Simulation summary

DFT-PBE predicts that Bi₂MnS₄ (P-1, #2) has a density of 5.85 g/cm³, an energy above competing phases of 16 meV/atom and a cohesive energy of 3.45 eV/atom.
DFT-PBE gives EuTe₂ (I4/mcm, #140) a density of 6.86 g/cm³, a cohesive energy of 3.39 eV/atom and a states at Fermi level of 0.28 per eV per atom.
DFT-r2SCAN predicts that CaMn₃Pt₄O₁₂ (Im-3, #204) has a density of 8.76 g/cm³, an energy above competing phases of 246 meV/atom, a cohesive energy of 4.71 eV/atom and a states at Fermi level of 0.15 per eV per atom.
r²SCAN+rVV10 predicts that V₂Mo₂O₁₁ (P-1, #2) has a density of 3.94 g/cm³, an energy above competing phases of 27 meV/atom and a cohesive energy of 5.80 eV/atom.
r²SCAN+U gives Li₃Cu₃Mn₂O₁₀ (C2/m, #12) a density of 4.65 g/cm³ and an energy above competing phases of 56 meV/atom.
r²SCAN+D4 gives Li₄BiSe₂I₃ (R-3m, #166) a density of 5.07 g/cm³.
DFT-r2SCAN predicts that Li₂IrIn (F-43m, #216) has a density of 8.68 g/cm³, a cohesive energy of 3.49 eV/atom and a states at Fermi level of 0.29 per eV per atom.
r²SCAN+U gives CoU₂O₆ (Immm, #71) a density of 9.56 g/cm³ and an energy above competing phases of 82 meV/atom.
r²SCAN+rVV10 predicts that SrB₂O₄ (Aea2, #41) has a density of 3.40 g/cm³, an energy above competing phases of 29 meV/atom and a cohesive energy of 6.65 eV/atom.
PBE+U gives CrMoCl₄F₂ (P4/m, #83) a density of 3.09 g/cm³.
r²SCAN+rVV10 predicts that FeO (P4/nmm, #129) has a density of 6.28 g/cm³, an energy above competing phases of 188 meV/atom, a cohesive energy of 5.17 eV/atom and a states at Fermi level of 0.41 per eV per atom. Experimentally, FeO (cubic, Fm-3m) has a cohesive energy of 4.8079 eV per atom (0 K). Experimentally, FeO (wüstite, NaCl type, Fm-3m) has a density of 5.7 g/cm³ (iron-deficient Fe1-xO).
DFT-r2SCAN predicts that CaPtP (Pmc2₁, #26) has a density of 7.47 g/cm³, an energy above competing phases of -113 meV/atom, a cohesive energy of 5.01 eV/atom and a states at Fermi level of 0.05 per eV per atom.
r²SCAN+U gives Na₃Cu₂FeO₆ (C2/m, #12) a density of 4.70 g/cm³ and an energy above competing phases of 33 meV/atom.
r²SCAN+U predicts that NaVCl₃ (P312, #149) has a density of 2.66 g/cm³.
DFT-r2SCAN predicts that GeSi₂O₆ (C2, #5) has a density of 3.21 g/cm³, an energy above competing phases of 29 meV/atom and a cohesive energy of 5.95 eV/atom.
DFT-r2SCAN predicts that CsNiO₂ (I-42d, #122) has a density of 5.30 g/cm³, an energy above competing phases of 94 meV/atom and a cohesive energy of 3.99 eV/atom.
DFT-r2SCAN predicts that Be₂AlB (I4mm, #107) has a density of 2.30 g/cm³, an energy above competing phases of 440 meV/atom, a cohesive energy of 3.97 eV/atom and a states at Fermi level of 0.22 per eV per atom.
DFT-r2SCAN predicts that V₃CAs (Pnma, #62) (spin-restricted) has a density of 6.69 g/cm³, a cohesive energy of 5.49 eV/atom and a states at Fermi level of 0.75 per eV per atom.
r²SCAN+rVV10 predicts that Zn₃Te₂I₂ (Fmm2, #42) has a density of 5.34 g/cm³, an energy above competing phases of 80 meV/atom and a cohesive energy of 2.37 eV/atom.
r²SCAN+rVV10 gives Tl₅Cu₃Br₉ (Cm, #8) a density of 6.45 g/cm³, an energy above competing phases of 37 meV/atom and a cohesive energy of 2.90 eV/atom.
DFT-r2SCAN predicts that Nb₂V₃Si₃ (Ibam, #72) has a density of 6.20 g/cm³, a cohesive energy of 5.74 eV/atom and a states at Fermi level of 0.50 per eV per atom.
DFT-r2SCAN predicts that LaRe₂Si₂ (I4/mmm, #139) has a density of 10.30 g/cm³, an energy above competing phases of 125 meV/atom, a cohesive energy of 6.13 eV/atom and a states at Fermi level of 0.71 per eV per atom. Experimentally, LaRe2Si2 (Imma) has a density of 10.42 g/cm³ (single crystal, X-ray density, X-ray diffraction).
DFT-r2SCAN predicts that cubic Laves phase SrRh₂ has a density of 8.56 g/cm³, a cohesive energy of 4.50 eV/atom and a states at Fermi level of 0.78 per eV per atom. Measurements on it find a density of 8.605 g/cm³ (Cu2Mg type (C15)).
DFT-PBE predicts that NaAgF₄ (I4/mcm, #140) has a density of 3.97 g/cm³, an energy above competing phases of -128 meV/atom and a cohesive energy of 3.08 eV/atom. Experimentally, it has a density of 4.23 g/cm³ (KBrF4 type, powder, X-ray density).